Simulation summary

Q: What does DFT-PBEsol give for tellurium at the bromine position in Na4Br3Cl (space group Pm-3m) (doped with 16.7% tellurium)?
A: The calculated largest gap near E_F is 2.562 eV and the calculated energy gap between occupied and unoccupied states is 0.000 eV.

Q: What does DFT (LDA) give for the (111) surface of K2S (space group Fm-3m) (4.2 Å film)?
A: The electron affinity χ is 1.5 eV.

Task: estimate the optB86b-vdW+U result for a neutral titanium-on-calcium antisite in cubic perovskite calcium titanium oxide (40-atom supercell) (remark: doubtful).
Answer: net magnetic moment of the simulation cell (spin only) 2 Bohr magnetons

Task: estimate the DFT-PBE result for the neutral zirconium vacancy in Ba2ZrSnO6 (space group Fm-3m) (40-atom supercell, referenced to the pure elements) (remark: doubtful: it includes the strain energy of another functional's geometry).
Answer: defect formation enthalpy ΔH_f 16.2 eV

Task: estimate the DFT-PBE result for a (110)-oriented surface of B2 rhodium aluminide (space group Pm-3m) (8.5 Å slab).
Answer: work function Φ 4.8 eV

Q: What does rev-vdW-DF2 give for a 2D slab of ZnGeSb2 (space group P-4m2) (3-layer slab)?
A: The average DOS within approximately ±0.2 eV of the Fermi level is 0.358 states/eV per atom.

Q: What does SCAN give for ZrPtSi (space group Pnma) (remark: doubtful: it includes the strain energy of another functional's geometry)?
A: The formation energy from the elements is -1.4 eV atom⁻¹.

Q: What does DFT (r2SCAN) give for V2MoO8 (space group P2)?
A: The m_e* is 1.01 m0.